1. La2Au (Pnma), Ni substituting for Au, 1 in 8: HSE06 average DOS within approximately ±0.4 eV of the Fermi level 0.753 states/eV per atom
2. tetragonal ordered Ta0.625Nb0.375C (No. 123), neutral V_Nb (site 1 of 2), 32 atoms/cell: r²SCAN average DOS within approximately ±0.4 eV of the Fermi level 0.311 states/eV per atom
3. SrMg5Y4 (P4/mmm): r²SCAN average DOS within approximately ±0.4 eV of the Fermi level 0.937 states/eV per atom
4. tetragonal Ba2Hg (No. 139), Au_Hg, 1/9 substitution: N12 average DOS within approximately ±0.4 eV of the Fermi level 0.995 states/eV per atom
5. tetragonal Nb4NiP (No. 124): GGA-PBEsol average DOS within approximately ±0.4 eV of the Fermi level 0.847 states/eV per atom
6. tetragonal YMoO4 (No. 141): r2SCAN+rVV10 average DOS within approximately ±0.4 eV of the Fermi level 0.329 states/eV per atom, spin polarisation of the electronic states near the Fermi level 94.62 %, maximum local spin moment 0.505 μB
7. Y2Au (Pnma), Cd substituting for Au, 1 in 8: HSE06 average DOS within approximately ±0.4 eV of the Fermi level 0.630 states/eV per atom
8. hexagonal Sc2PdGa3 (No. 194): SOGGA average DOS within approximately ±0.4 eV of the Fermi level 0.779 states/eV per atom
9. Pt3Si (C2/m), Ni substituting for Pt (site 1 of 3), 1 in 24: r²SCAN average DOS within approximately ±0.4 eV of the Fermi level 0.325 states/eV per atom
10. trigonal Zr3IrRhAuZn3 (No. 143): HSEsol average DOS within approximately ±0.4 eV of the Fermi level 0.503 states/eV per atom
11. ZrTiMo2Ge2 (Pmn21): WC average DOS within approximately ±0.4 eV of the Fermi level 0.539 states/eV per atom
12. Tl5Te3 (I4/mcm), P substituting for Te (10-fold site), 1 in 12: r²SCAN average DOS within approximately ±0.4 eV of the Fermi level 0.399 states/eV per atom
13. Chevrel-phase YMo6Se8: r2SCAN+SOC average DOS within approximately ±0.4 eV of the Fermi level 0.315 states/eV per atom
14. monoclinic Co4In4Sn2BiSb (No. 6): r²SCAN average DOS within approximately ±0.4 eV of the Fermi level 0.707 states/eV per atom, ΔH_mix relative to Co2In2SnSb (R3m) and Co2In2SnBi (R3m) 0.903 meV/atom
15. Zr3InN (Cmcm), neutral Zr vacancy (15-fold site), 30-atom cell: r²SCAN average DOS within approximately ±0.4 eV of the Fermi level 0.601 states/eV per atom
16. monoclinic AgGeSiP3 (No. 8), Fe_Ge, dopant: Fe, 25%: AM05 average DOS within approximately ±0.4 eV of the Fermi level 0.255 states/eV per atom, spin polarisation of the electronic states near the Fermi level 1.30 %
17. trigonal Ti3Ta4SiC4 (No. 156), neutral Ta_Ti (site 3 of 3), 48 atoms/cell: r²SCAN average DOS within approximately ±0.4 eV of the Fermi level 0.469 states/eV per atom
18. Sr2Mg4InGa3 (P-4m2), neutral In-on-Ga antisite (4-fold site), 30-atom cell: LDA average DOS within approximately ±0.4 eV of the Fermi level 0.510 states/eV per atom
19. orthorhombic TaWIr3Co3 (No. 38): vdW-DF-cx (remark: doubtful: the result may owe much to the strain of another method's geometry) average DOS within approximately ±0.4 eV of the Fermi level 0.768 states/eV per atom
20. FeSi-type PdAl, Ge_Al, 1/16 substitution: GGA-PBEsol average DOS within approximately ±0.4 eV of the Fermi level 0.213 states/eV per atom
21. trigonal Sc3N2 (No. 164), neutral V_N, 35 atoms/cell: v2-sregTM average DOS within approximately ±0.4 eV of the Fermi level 0.472 states/eV per atom
22. L12 Fe3Ge, Bi_Fe, dopant: Bi, 16.7%: HSE06 average DOS within approximately ±0.4 eV of the Fermi level 0.361 states/eV per atom, spin polarisation of the electronic states near the Fermi level -26.66 %, total spin magnetic moment of the cell 15.29 μB, maximum local spin moment 3.189 μB
23. monoclinic Ti3CoAl8 (No. 10): GGA-PBEsol average DOS within approximately ±0.4 eV of the Fermi level 0.486 states/eV per atom
24. Heusler alloy TiRu2Ge: SOGGA average DOS within approximately ±0.4 eV of the Fermi level 0.160 states/eV per atom